How well do first-principles methods describe Ca2MnFeO5 (Pnma)?

Néel temperature: calculated: r²SCAN+U+rVV10 fit to orders, Monte Carlo 319 K; r2SCAN 429 K; r²SCAN+U fit to orders, Monte Carlo 307 K | expt.: 407 K (brownmillerite, approximate; short-range order persists to 500 K)